formula & symmetry & system & functional & remark & result \\
\hline
amorphous In-Ga-Zn oxide (In:Ga:Zn = 2:1:2) & - & In atom (bonded to 6 O; to 5 O without the defect; 2.70 Å from the defect) at interstitial H (charge -1; as a hydroxyl; nearest metals Zn at 2.6 Å, Zn at 2.7 Å, In at 2.7 Å, Ga at 3.0 Å and Zn at 3.2 Å) & r²SCAN & such values missed their lab check, which had only other elements; a learned potential made the glass; it may ionize in a larger cell; metals trap two of the electrons, and in HSE06 such forms are almost never as stable as charge +1; includes a lasting rearrangement of the glass & ¹¹⁵In NMR quadrupolar coupling parameter C_Q -235 MHz; electric field gradient asymmetry parameter 0.47 \\
beta-Ga$_{2}$O$_{3}$ & No. 12 & substitutional carbon on the oxygen site neighboring substitutional magnesium on the gallium site, charge 0, spin 1/2, on the O site with 3 Ga at a mean 1.91 Å and the Ga site with 6 O at a mean 2.00 Å, about C1 symmetry, nucleus: Ga with 5 O at 1.97 to 2.08 Å and 1 C at 2.02 Å, 2.02 Å from the atom with the most spin & PBEsol on HSE06 geometries & - & e²qQ/h for ⁶⁹Ga -28.7 MHz; local spin population from Voronoi analysis 0.012 electrons \\
monoclinic (P21/c) ZrO2 with V on 6.25% of the cation sites and N on 3.12% of the anion sites & - & stress-free, one quasi-random Zr30V2O62N2 cell & r2SCAN+rVV10 & - & cell angle beta 99.2 deg; average volume per cation 34.84 Å^3 \\
amorphous Si$_{2}$N$_{2}$O surface with 1.7 NH$_{2}$/nm², 3.4 OH/nm² and 3.4 NH/nm² & - & etch step (*N)(*O)2Si(NH2) + HF(g) + NH3(g) → (*N)(*O)SiF(NH2) + *OH + NH3(g) (HF breaking the Si-O back bond, with NH3 as the proton's relay), at the silicon atom that originally has 1.63 and 1.64 Å Si-O bonds and 1.71 and 1.72 Å Si-N bonds, losing the 1.63 Å bond, 1.18 nm² per cell & rev-vdW-DF2//r2SCAN+rVV10 & r2SCAN+rVV10 missed its lab check on barriers; a higher saddle may lie on the way; its edge-sharing tetrahedra may be unusually reactive; one patch of a glass that a learned potential made; one site of one small amorphous model; the saddle covers only a later part of the step; the surface is metastable, as it has a lower form & barrier height relative to the separated reactants -0.50 eV \\
c-BN & - & substitutional zinc on the boron site neighboring a boron vacancy, lowest-energy structure on the migration pathway & r²SCAN & the pair may not be bound; not checked against measurements & relaxation volume of the defect with charge -4, electron chemical potential at the VBM 14.6 Å^3; V$_{rel}$ (q = -4, E$_{F}$ = CBM) 12.4 Å^3 \\
non-crystalline Ga-Zn oxide of metal composition Ga:Zn = 5:1 & - & O atom (bonded to 3 Ga; 3.85 Å from the defect) at an O vacancy (charge +2; the missing O was bonded to 3 Ga; nearest metals Ga at 1.8 Å, Ga at 2.4 Å, Ga at 2.6 Å, Ga at 2.9 Å and Ga at 3.3 Å) & r²SCAN & not checked against measurements; a learned potential made the glass; includes a lasting rearrangement of the glass; without the cell's charged background, about 0.2 eV higher per unit of positive charge; with the core hole its sign may differ & initial-state oxygen 1s core-electron binding energy minus its mean value in the film without defects 0.34 eV; ΔE$_{B}$(O 1s, initial state) with respect to the same site in the defect-free cell -0.02 eV \\
clean ($\bar{1}$11)-oriented monoclinic ZrO$_{2}$ surface & - & surface Zr atom (bonded to 6 O, and to O of the adsorbate; 1.4 Å below the adsorbate-free surface's top heavy atom; one of 2 alike) beside intact adsorbed O3, surface coverage 0.75 nm⁻² & PBEsol ΔSCF on r2SCAN+rVV10 geometries & its lab check passed, but had no case like this; its calibration, in a metal, may not carry over; less sure for a transition metal in a compound & Zr 3d5/2 binding energy (referenced to the vacuum level of the adsorbate-free surface, calibrated to one measured line) 186.39 eV \\
gaseous NbCl5(py) & - & name: pentachloro(pyridine)niobium & ωB97M-V//ωB97X-D3(BJ) & - & positive-ion energy change on relaxing from the neutral's geometry -0.89 eV; E(anion//anion) − E(anion//neutral) -0.40 eV \\
V substituting for Ni in amorphous Ni$_{55}$W$_{45}$ & - & sample mean, one value per site & PBEsol on r2SCAN geometries & the same calculation in r2SCAN missed its lab check; a learned potential made the glass; only 1 site gave a value; sites were chosen for an easy hop of the host's atom & relative activation energy for vacancy hopping vs Ni (barrier difference less binding) -0.09 eV \\
zincblende SiC & - & substitutional cobalt on the silicon site, overall spin moment 3 μB when the defect charge is 0, 4 μB when it is -1, metastable arrangement when it is 0 & DD-r2SCAN + one-dimensional multiphonon theory with HSE06 coupling & the spin is unsure; other routes probably dominate; such values missed their lab check badly, and real capture can be far faster & direct multiphonon-emission cross section for conduction-band electron capture at room temperature, q = 0 5e-23 cm² \\
amorphous In-Ga-Zn oxide (In:Ga:Zn = 2:1:3) & - & Zn atom (neighbours O at 1.94, 1.97, 2.10, 2.20 and 2.30 Å; nearest metal Zn at 2.48 Å), defect-free, quenched sample 4 & r2SCAN ΔSCF & not checked against measurements; a learned potential made the glass & E$_{B}$(Zn 2p) − ⟨E$_{B}$(Zn 2p, defect-free film)⟩ -0.30 eV \\
reaction Al(CH2CHCH2)(N(CH3)2)2* → Al(N(CH3)2)2* + CH2CHCH2* on Al-terminated Ni2Al3(10-11) & - & - & rev-vdW-DF2 & this method missed its lab check; the barrier may be too low, as DFT didn't follow the whole path; the barrier may be far too high, as the path may not begin at the reactant's lowest pose & activation barrier relative to the adsorbed reactant 0.64 eV; apparent activation barrier, referenced to the gas-phase reactant -2.79 eV \\
an extra In atom in amorphous LaAlO3 & - & charge +1, Fermi level at mid-gap, mean over cells' lowest sites & DD-PBE0 on r2SCAN geometries & not checked against measurements; a learned potential made the glass & E$_{sol}$ (ref. free In atom) -1.17 eV \\
Zr$_{4}$Al$_{3}$ & No. 191 & random distribution of Al on the Zr sublattice, Zr-site fraction 11%, overall site fraction 6.2/100 & r2SCAN on PBEsol geometries & - & N(E$_{F}$) 0.47 states/(eV atom) \\
aqueous Si(OH)$_{3}$-OSi(OH)$_{3}$ + H$_{3}$PO$_{4}$ reaction (Si–O cleavage, SiO$_{2}$ cluster model) & - & associative alternative to the lowest reaction path identified, at 1 M etchant with 4 more explicit waters & r2SCAN-D4/SMD//B3LYP-D4 & this method missed its lab check & maximum Gibbs energy rise from the reactants or any minimum to a later transition state at 25 °C 61.0 kJ mol⁻¹ \\
OH-terminated α-cristobalite SiO$_{2}$(101) with 4.9 single Si-OH groups per nm² & - & band of the O-C stretch of CH bonded to two C and O (mixed with the Si-O stretch of OH bonded to Si; the lower in wavenumber of 2 such; one mode per cell) at the reacting site after the step O-SiMe3* + [AlMe2(OiPr)]2 → O-Al2Me3(OiPr)2* + SiMe4 (earlier: SiMe3(NMe2) binds at O-H and loses NMe2 as HNMe2), 1.6 nm² surface cell & GGA-PBEsol & such values missed their lab check in r2SCAN+rVV10; the product may have lower forms & harm. freq. 953 cm⁻¹ \\